First-principles data

GaBP₂(11-20) surface [P3m1, No. 156], 7.0 Å thick by GGA-PBEsol → surface energy 0.62 J/m2
ordered Ge₁.₅Si₁.₅N₄ [P-6, No. 174] by GGA-PBE → theoretical widest gap near the Fermi level 3.002 eV, theoretical gap between filled and empty levels 3.002 eV
Ga2NAs [R3m], (11-20) surface, 7.2 Å film by GGA-PBE (remark: doubtful: the cell isn't fully relaxed) → theoretical smallest direct gap 0.786 eV
SnSi₂Ge₃ [P3m1, No. 156] by GGA-PBEsol → lowest optical phonon at the zone centre (negative if imaginary) 50.67 cm⁻¹
alpha-quartz SiO₂(0001) surface [P3₂21, No. 154], 5.5 Å thick by DFT-LDA → ionization energy 8.26 eV; vs experiment: SiO2 (amorphous): ionisation energy 9.4 eV
TaTiBa₂O₆ [Cmmm, No. 65], N-for-O substitution (next to 2 Ti), on 1 of 18 sublattice sites by GGA-PBEsol → substitution energy 3.11 eV
TiWGe₂ [Pmm2, No. 25], Ga-for-Ge substitution (next to 6 Ge, 2 Ti and 4 W), 6.25% Ga substitution by r2SCAN meta-GGA → lattice constant a 3.117 Å, lattice constant b 4.097 Å, lattice constant c 4.903 Å, mean distance from the doped site to its 12 nearest neighbours 2.819 Å, change in volume per atom -0.060 %
NbSiC₂ [P6₃mc, No. 186], P-for-C substitution (next to 1 Nb and 3 Si), on 1 of 16 sublattice sites by PET-OMAD-S (machine-learned potential) → substitution energy -0.12 eV